Simulation summary

1. gas-phase reaction CuCl2 → CuCl + Cl: a collision-limit estimate on CCSD(T)//PBE0-D3(BJ) (remark: not checked against measurements; a large T1 diagnostic; the program warned about an electronic state) log10 of an upper bound on the high-pressure rate constant in s⁻¹ (200 °C) -9.6, log10 of an upper bound on the high-pressure rate constant in s⁻¹ (300 °C) -5.1, log10 of an upper bound on the high-pressure rate constant in s⁻¹ (400 °C) -2.0
2. the gas-phase reaction SiH3(NHiPr) → SiH3 + NHiPr: a collision-limit estimate on r2SCAN-D4//PBE0-D3(BJ) (remark: not checked against measurements) log10 of an upper bound on the high-pressure rate constant in s⁻¹ (200 °C) -22.0, log10 of an upper bound on the high-pressure rate constant in s⁻¹ (300 °C) -14.9, log10 of an upper bound on the high-pressure rate constant in s⁻¹ (400 °C) -9.9
3. gas-phase reaction AlH2Me → AlHMe + H: a collision-limit estimate on r2SCAN-D4//PBE0-D3(BJ) (remark: not checked against measurements) log10 of an upper bound on the high-pressure rate constant in s⁻¹ (200 °C) -20.3, log10 of an upper bound on the high-pressure rate constant in s⁻¹ (300 °C) -13.7, log10 of an upper bound on the high-pressure rate constant in s⁻¹ (400 °C) -9.1
4. gas-phase reaction SeMe(vinyl) → SeMe + vinyl: a collision-limit estimate on ωB97M(2)//PBE0-D3(BJ) (remark: not checked against measurements) log10 of an upper bound on the high-pressure rate constant in s⁻¹ (200 °C) -15.9, log10 of an upper bound on the high-pressure rate constant in s⁻¹ (300 °C) -9.8, log10 of an upper bound on the high-pressure rate constant in s⁻¹ (400 °C) -5.6
5. gas-phase reaction CH4 → CH3 + H: a collision-limit estimate on r2SCAN-D4//PBE0-D3(BJ) (remark: not checked against measurements) log10 of an upper bound on the high-pressure rate constant in s⁻¹ (200 °C) -29.2, log10 of an upper bound on the high-pressure rate constant in s⁻¹ (300 °C) -21.0, log10 of an upper bound on the high-pressure rate constant in s⁻¹ (400 °C) -15.3
6. gas-phase reaction GeH3Ph → GeH3 + Ph: a collision-limit estimate on ωB97M-V//PBE0-D3(BJ) (remark: not checked against measurements) log10 of an upper bound on the high-pressure rate constant in s⁻¹ (200 °C) -22.0, log10 of an upper bound on the high-pressure rate constant in s⁻¹ (300 °C) -15.0, log10 of an upper bound on the high-pressure rate constant in s⁻¹ (400 °C) -10.1
7. gas-phase reaction RhCp(CO)(N2) → RhCp(CO) + N2: a collision-limit estimate on PBE0-D3(BJ) (remark: not checked against measurements; a ground state's spin is unsure) log10 of an upper bound on the high-pressure rate constant in s⁻¹ (200 °C) 5.1, log10 of an upper bound on the high-pressure rate constant in s⁻¹ (300 °C) 7.2, log10 of an upper bound on the high-pressure rate constant in s⁻¹ (400 °C) 8.8
8. gas-phase reaction Se(NMe2)2 → Se(NMe2) + NMe2: a collision-limit estimate on CCSD(T)//PBE0-D3(BJ) (remark: not checked against measurements) log10 of an upper bound on the high-pressure rate constant in s⁻¹ (200 °C) -0.2, log10 of an upper bound on the high-pressure rate constant in s⁻¹ (300 °C) 3.4, log10 of an upper bound on the high-pressure rate constant in s⁻¹ (400 °C) 5.8
9. gas-phase reaction BMe2(OSiH3) → BMe2 + OSiH3: a collision-limit estimate on PBE0-D3(BJ) (remark: not checked against measurements) log10 of an upper bound on the high-pressure rate constant in s⁻¹ (200 °C) -47.5, log10 of an upper bound on the high-pressure rate constant in s⁻¹ (300 °C) -35.9, log10 of an upper bound on the high-pressure rate constant in s⁻¹ (400 °C) -27.7
10. gas-phase reaction MgCl(SMe) → MgCl + SMe: a collision-limit estimate on r2SCAN-D4//PBE0-D3(BJ) (remark: not checked against measurements) log10 of an upper bound on the high-pressure rate constant in s⁻¹ (200 °C) -15.1, log10 of an upper bound on the high-pressure rate constant in s⁻¹ (300 °C) -9.5, log10 of an upper bound on the high-pressure rate constant in s⁻¹ (400 °C) -5.5
11. the gas-phase reaction WOCl4(NHMe2) → WOCl4 + HNMe2: a collision-limit estimate on r2SCAN-D4//PBE0-D3(BJ) (remark: not checked against measurements) log10 of an upper bound on the high-pressure rate constant in s⁻¹ (200 °C) 8.5, log10 of an upper bound on the high-pressure rate constant in s⁻¹ (300 °C) 10.3, log10 of an upper bound on the high-pressure rate constant in s⁻¹ (400 °C) 11.5
12. gas-phase reaction InEt2(hmds) → InEt(hmds) + Et, hmds: bis(trimethylsilyl)amido: a collision-limit estimate on PBE0-D3(BJ) (remark: not checked against measurements) log10 of an upper bound on the high-pressure rate constant in s⁻¹ (200 °C) -5.1, log10 of an upper bound on the high-pressure rate constant in s⁻¹ (300 °C) -0.7, log10 of an upper bound on the high-pressure rate constant in s⁻¹ (400 °C) 2.5
13. gas-phase reaction Ir(Me-amd)(C2H4)2 → Ir(C2H4)2 + Me-amd, Me-amd: N,N'-dimethylacetamidinato: a collision-limit estimate on CCSD(T)//PBE0-D3(BJ) (remark: not checked against measurements; the program warned about an electronic state) log10 of an upper bound on the high-pressure rate constant in s⁻¹ (200 °C) -20.8, log10 of an upper bound on the high-pressure rate constant in s⁻¹ (300 °C) -13.6, log10 of an upper bound on the high-pressure rate constant in s⁻¹ (400 °C) -8.6
14. the gas-phase reaction GaCl3(AsH3) → GaCl3 + AsH3: a collision-limit estimate on ωB97M-V//PBE0-D3(BJ) (remark: not checked against measurements; at the collision or kT/h limit) log10 of an upper bound on the high-pressure rate constant in s⁻¹ (400 °C) 13.1
15. the gas-phase reaction GaMe2(OMe) → GaMe2 + OMe: a collision-limit estimate on r2SCAN-D4//PBE0-D3(BJ) (remark: not checked against measurements) log10 of an upper bound on the high-pressure rate constant in s⁻¹ (200 °C) -22.7, log10 of an upper bound on the high-pressure rate constant in s⁻¹ (300 °C) -15.5, log10 of an upper bound on the high-pressure rate constant in s⁻¹ (400 °C) -10.5
16. the gas-phase reaction GeH3Me → GeH2Me + H: a collision-limit estimate on CCSD(T)//PBE0-D3(BJ) (remark: not checked against measurements) log10 of an upper bound on the high-pressure rate constant in s⁻¹ (200 °C) -22.2, log10 of an upper bound on the high-pressure rate constant in s⁻¹ (300 °C) -15.3, log10 of an upper bound on the high-pressure rate constant in s⁻¹ (400 °C) -10.5
17. gas-phase reaction Ni(EtCp)2 → Ni(EtCp) + EtCp: a collision-limit estimate on ωB97M(2)//PBE0-D3(BJ) (remark: not checked against measurements) log10 of an upper bound on the high-pressure rate constant in s⁻¹ (200 °C) -20.2, log10 of an upper bound on the high-pressure rate constant in s⁻¹ (300 °C) -13.1, log10 of an upper bound on the high-pressure rate constant in s⁻¹ (400 °C) -8.1
18. the gas-phase reaction InMe2(vinyl) → InMe2 + vinyl: a collision-limit estimate on PBE0-D3(BJ) (remark: not checked against measurements) log10 of an upper bound on the high-pressure rate constant in s⁻¹ (200 °C) -13.0, log10 of an upper bound on the high-pressure rate constant in s⁻¹ (300 °C) -7.4, log10 of an upper bound on the high-pressure rate constant in s⁻¹ (400 °C) -3.5
19. the gas-phase reaction WCl5(NCO) → WCl5 + NCO: a collision-limit estimate on PBE0-D3(BJ) (remark: not checked against measurements; spin-orbit coupling is treated only roughly) log10 of an upper bound on the high-pressure rate constant in s⁻¹ (200 °C) -9.0, log10 of an upper bound on the high-pressure rate constant in s⁻¹ (300 °C) -4.1, log10 of an upper bound on the high-pressure rate constant in s⁻¹ (400 °C) -0.7
20. gas-phase reaction In(NMe2)2 → In(NMe2) + NMe2: a collision-limit estimate on PBE0-D3(BJ) (remark: not checked against measurements) log10 of an upper bound on the high-pressure rate constant in s⁻¹ (200 °C) 11.6, log10 of an upper bound on the high-pressure rate constant in s⁻¹ (300 °C) 12.8
21. the gas-phase reaction AsMe2(CF3) → AsMe2 + CF3: a collision-limit estimate on ωB97M-V//PBE0-D3(BJ) (remark: not checked against measurements) log10 of an upper bound on the high-pressure rate constant in s⁻¹ (200 °C) -12.3, log10 of an upper bound on the high-pressure rate constant in s⁻¹ (300 °C) -6.9, log10 of an upper bound on the high-pressure rate constant in s⁻¹ (400 °C) -3.0
22. gas-phase reaction Si(NH2)2(NMe2)2 → Si(NH2)2(NMe2) + NMe2: a collision-limit estimate on CCSD(T)//PBE0-D3(BJ) (remark: not checked against measurements) log10 of an upper bound on the high-pressure rate constant in s⁻¹ (200 °C) -25.1, log10 of an upper bound on the high-pressure rate constant in s⁻¹ (300 °C) -17.1, log10 of an upper bound on the high-pressure rate constant in s⁻¹ (400 °C) -11.4
23. gas-phase reaction GeH2(NMe2)2 → GeH(NMe2)2 + H: a collision-limit estimate on r2SCAN-D4//PBE0-D3(BJ) (remark: not checked against measurements) log10 of an upper bound on the high-pressure rate constant in s⁻¹ (200 °C) -17.5, log10 of an upper bound on the high-pressure rate constant in s⁻¹ (300 °C) -11.4, log10 of an upper bound on the high-pressure rate constant in s⁻¹ (400 °C) -7.2
24. the gas-phase reaction TeMeI → TeMe + I: a collision-limit estimate on PBE0-D3(BJ) (remark: not checked against measurements; spin-orbit coupling is treated only roughly) log10 of an upper bound on the high-pressure rate constant in s⁻¹ (200 °C) -3.3, log10 of an upper bound on the high-pressure rate constant in s⁻¹ (300 °C) 0.0, log10 of an upper bound on the high-pressure rate constant in s⁻¹ (400 °C) 2.3